Simulation summary

At the DFT-LDA level, AuAg2In in P4/mmm shows a formation energy per atom of -0.13 eV atom⁻¹.

According to PET-MAD-S 1.6 (machine-learned potential), tetragonal TaTiPd2Cu2Al2 in P-4m2, tetragonal has a formation energy per atom of -0.44 eV atom⁻¹.

At the r2SCAN meta-GGA level, tetragonal IrPtNiAl3 in P4mm, tetragonal shows a formation energy per atom of -0.91 eV atom⁻¹.

According to r2SCAN+SOC, orthorhombic SrCdZn2In in Imm2, orthorhombic has a formation energy per atom of -0.29 eV atom⁻¹.

According to DFT-LDA, cubic Y6Al2O in Fm-3m, cubic (remark: doubtful: it includes the strain energy of another functional's geometry) has a formation energy per atom of -0.91 eV atom⁻¹.

At the r2SCAN+rVV10 level, Pd3MgO6 in Cmmm shows a formation energy per atom of -1.10 eV atom⁻¹.

According to DFT-LDA, trigonal NaLiZnSe2 in P3m1, trigonal has a formation energy per atom of -1.01 eV atom⁻¹.

At the HSE06+D3(BJ) level, TiBr2Cl in P1 shows a formation energy per atom of -1.75 eV atom⁻¹.

At the r2SCAN meta-GGA level, cubic YTiInGa in F-43m, cubic (remark: not the ground state) shows a formation energy per atom of -0.36 eV atom⁻¹.

At the DFT (PBEsol) level, cubic SrLaPdIn in F-43m, cubic shows a formation energy per atom of -0.44 eV atom⁻¹.

According to DFT (PBEsol), Hf2MoN3 in Immm has a formation energy per atom of -1.38 eV atom⁻¹.

According to r2SCAN meta-GGA, cubic Cu3TaS4 in P-43m, cubic has a formation energy per atom of -0.67 eV atom⁻¹.